Compound & Symmetry & Functional & Remark & Total energy with respect to the F-43m-ordered phase [meV per atom] \\
\hline
PtPdSi & P-43m & RPBE & doubtful: it includes the strain energy of another functional's geometry & 9.010 \\
BaSrHfZrO6 & P42/mmc & HSEsol & doubtful: it includes the strain energy of another functional's geometry & 0.155 \\
ordered In0.5Al0.5Sb & P-4m2 & revTPSS & doubtful: it includes the strain energy of another functional's geometry & -6.875 \\
BiPtLu & P4/nmm & optB86b-vdW & doubtful: it includes the strain energy of another functional's geometry & 228.0 \\
SnZrSrBaO6 & P42/mmc & r2SCAN meta-GGA & - & -2.118 \\
InAgKCsCl6 & P4/nmm & GGA-PBEsol & doubtful & 33.95 \\
TaScSrBaO6 & P42/mmc & GGA-PBE & doubtful: it includes the strain energy of another functional's geometry & -1.851 \\
AuScGe & P42/mmc & SCAN & doubtful: it includes the strain energy of another functional's geometry & 397.0 \\
KTlTeCl6 & P42/mmc & DFT-LDA & - & 0.390 \\
PtMnSb & P4/nmm & DFT-LDA & doubtful: it includes the strain energy of another functional's geometry & 242.2 \\
ZnAuNiPd & P4/nmm & PET-OMat-S (machine-learned potential) & - & 3.679 \\
ZnLiN & P42/mmc & AM05 & doubtful: it includes the strain energy of another functional's geometry & 101.1 \\
ZrNF & P-43m & revPBE & - & -156.5 \\
PtZrGe & P4/nmm & PET-MAD-S 1.6 (machine-learned potential) & - & 476.5 \\
ScNaRbCsF6 & P4/nmm & GGA-PBE & - & -2.145 \\
NbZrSrKO6 & P4/nmm & GGA-PBEsol & - & 26.26 \\
NaBaHfBiO6 & P4/nmm & HSEsol & doubtful: it includes the strain energy of another functional's geometry & -3.892 \\
CsRbSnI6 & P42/mmc & MACE-MPA-0 (machine-learned potential) & doubtful & -0.127 \\
BaCaLuAsO6 & P4/nmm & GGA-PBE & - & -13.92 \\
AgNaO & P-43m & PBE+D3(BJ) & doubtful: it includes the strain energy of another functional's geometry & -18.67 \\
LaPbAlTiO6 & P42/mmc & SCAN & doubtful: it includes the strain energy of another functional's geometry & 13.61 \\
BiHfSrKO6 & P4/nmm & LAK & doubtful: it includes the strain energy of another functional's geometry & 31.96 \\
SnTiPbBaO6 & P42/mmc & PBE0 & doubtful: it includes the strain energy of another functional's geometry & 0.271 \\
NaBaZrBiO6 & P4/nmm & GGA-PBE & - & -4.751 \\